Simulation summary

transition-state theory on optB88-vdW//r²SCAN+rVV10 (no better than guessing on published processes) predicts that the initial uptake of HfCl4 after the inhibitor butylphosphonic acid (100 Pa; a full layer wherever it stays) on TiN(100) (bare) versus OH-terminated a-SiO2 at 4.1 per nm² (partial pressure of the precursor: 10 Pa) (remark: r2SCAN+rVV10 missed its lab check on sticking probabilities; first steps on ideal surfaces, not a film's selectivity; one patch of a glass that a learned potential made; the slab has a lower form; this approach missed its lab check on selectivity; uptake on SiO2 may be too high; uptake on TiN(100) may be too low) has a log10 of the uptake rate on TiN(100) over that on SiO2 (150 °C) of -61.3, a log10 of the uptake rate on TiN(100) over that on SiO2 (250 °C) of -50.5 and a log10 of the uptake rate on TiN(100) over that on SiO2 (350 °C) of -43.2.